Computed values

Compound & Case & Method & Remark & Optical effective mass of the undoped host in the rigid-band approximation at the same electron concentration [mₑ] & Unscreened Drude plasma frequency of the pure host with equivalent rigid-band electron doping [eV] \\
\hline
BAs (F-43m) with Ge on 1.56% of the B sites (5.7×10²⁰ cm⁻³) & periodic array of neutral dopants, at the undoped r2SCAN lattice, no spin-orbit coupling & TASK on r2SCAN geometries & the same calculation in HSE06 missed its lab check & 0.312 & 1.59 \\